Simulation summary

cubic Co4B6O13 in I-43m, no. 217 / DFT (LDA) (remark: not the ground state) / largest spin moment on one atom: 2.457 μB